Simulation summary

Q: What does TASK give for W_Ga defect near the interface between amorphous Al2O3 and the amorphous InGaZnO4 beneath it (2.6 Å deep in a-InGaZnO4, measured from interface 2) (remark: one site in one model; shallow levels aren't counted; includes a wider rearrangement of the stack)?
A: The stable charge across the gap of amorphous InGaZnO4 is 3 e.